{"formula": "tetragonal SnGeO₄ (100)", "sg": "P-42₁m, #113", "case": "6.9 Å film", "xc": "DFT (PBEsol)", "mean distance to the nearest neighbour [Å]": 1.890, "distance between the film's outermost nuclei [Å]": 6.698, "shortest distance between two atoms [Å]": 1.807}
{"formula": "orthorhombic Mo₂CoNi (110)", "sg": "Pmmm, #47", "case": "8.6 Å film", "xc": "SevenNet-l3i5 (machine-learned potential)", "surface energy [J/m²]": 1.98}